Task: estimate the DFT-PBE result for AlInO3 in R3m, rhombohedral (+1.6% axial strain along [0001] at fixed cross-section).
Answer: ΔE vs. the undeformed cell 2.413 meV atom⁻¹ and axial stress under uniaxial loading (tensile positive) 4.640 GPa

Q: What does PET-MAD-S 1.6 (machine-learned potential) give for HfO8Si2Zr in I-4m2, tetragonal ([100] axis strained uniaxially by +1.2%)?
A: The ΔE vs. the undeformed cell is 1.774 meV atom⁻¹ and the axial stress under uniaxial loading (tensile positive) is 4.268 GPa.

Task: estimate the DFT (LDA) result for As2BIn2Sb in Imm2, orthorhombic (ε_biax = -2.25% in the (001) plane).
Answer: ΔE vs. the undeformed cell 8.694 meV atom⁻¹ and average in-plane normal stress (+ tensile, − compressive) -2.653 GPa

Q: What does PET-OMat-S (machine-learned potential) give for FeLi2MnO4 in I-4m2, tetragonal ([110] axis strained uniaxially by -1%)?
A: The ΔE vs. the undeformed cell is 0.711 meV atom⁻¹ and the axial stress under uniaxial loading (tensile positive) is -2.417 GPa.

Task: estimate the EAM (force field) result for Co4Fe5Pd in P4/m, tetragonal ([110] axis strained uniaxially by -0.8%).
Answer: ΔE vs. the undeformed cell 0.235 meV atom⁻¹ and axial stress under uniaxial loading (tensile positive) -0.805 GPa

Task: estimate the DFT-PBEsol result for Mg2O3Zn in P-3m1, trigonal (ε_biax = -0.8% in the (0001) plane).
Answer: ΔE vs. the undeformed cell 1.571 meV atom⁻¹ and average in-plane normal stress (+ tensile, − compressive) -3.064 GPa

Task: estimate the GFN1-xTB (tight binding) result for W3MoS8 in P-6m2 (-4.5% biaxial strain in the (0001) plane, other dimensions held).
Answer: ΔE vs. the undeformed cell 54.90 meV atom⁻¹ and average in-plane normal stress (+ tensile, − compressive) -12.57 GPa

Task: estimate the PET-MAD-S 1.6 (machine-learned potential) result for GaN5Sc2Y2 in I4/mmm, tetragonal ([100] axis strained uniaxially by +1%).
Answer: ΔE vs. the undeformed cell 1.118 meV atom⁻¹ and axial stress under uniaxial loading (tensile positive) 2.838 GPa

Q: What does PET-OMat-S (machine-learned potential) give for alpha-CTa2 (+2% equibiaxial strain in (0001), other strain components zero)?
A: The ΔE vs. the undeformed cell is 17.82 meV atom⁻¹ and the average in-plane normal stress (+ tensile, − compressive) is 9.803 GPa.

Q: What does PET-OMat-S (machine-learned potential) give for O4TiV in I-4m2, tetragonal (ε_biax = +2.4% in the (001) plane)?
A: The ΔE vs. the undeformed cell is 10.02 meV atom⁻¹ and the average in-plane normal stress (+ tensile, − compressive) is 5.358 GPa.

Task: estimate the DFT-PBEsol result for Si6CGe5 in P3m1 (-3% biaxial strain in the (0001) plane) (remark: doubtful).
Answer: ΔE vs. the undeformed cell 22.33 meV atom⁻¹

Task: estimate the SevenNet-l3i5 (machine-learned potential) result for CaAgAs in P63/mmc (+1% uniaxial strain along [11-20]).
Answer: ΔE vs. the undeformed cell 0.492 meV atom⁻¹ and axial stress under uniaxial loading (tensile positive) 0.695 GPa

Q: What does PET-MAD-S 1.6 (machine-learned potential) give for ordered GaP0.6As0.4 in R3m, rhombohedral (ε_biax = -2.25% in the (0001) plane)?
A: The ΔE vs. the undeformed cell is 11.95 meV atom⁻¹ and the average in-plane normal stress (+ tensile, − compressive) is -4.150 GPa.

Q: What does PBE+D3(BJ) give for Sn2S3Se in P3m1 (-3.6% biaxial strain in the (0001) plane)?
A: The ΔE vs. the undeformed cell is 29.67 meV atom⁻¹ and the average in-plane normal stress (+ tensile, − compressive) is -5.947 GPa.

Task: estimate the DFT-PBE result for a sheet of Mo2SeTe3 (+1% uniaxial strain along a shortest lattice vector, other dimensions held).
Answer: ΔE vs. the undeformed cell 0.812 meV atom⁻¹ and 2D uniaxial stress σ (positive in tension) 0.855 N/m

Q: What does PBE+D3(BJ) give for MoS3TeW in Imm2, orthorhombic (ε_biax = -1.5% in the (010) plane)?
A: The ΔE vs. the undeformed cell is 7.059 meV atom⁻¹ and the average in-plane normal stress (+ tensile, − compressive) is -3.876 GPa.